DFT results

* PdAu3Bi4 (space group #25): r2SCAN reflectance (λ = 450 nm) 62 %, reflectance (λ = 550 nm) 68 %, reflectance (λ = 633 nm) 71 %, reflectance (λ = 650 nm) 71 %